r2SCAN+rVV10 run on Tl2Hg2Se3S (P1) finished: E_form = -0.3 eV/atom
r2SCAN+rVV10 run on Ba(HF2)F (P4_2/mnm) finished: E_form = -3.2 eV/atom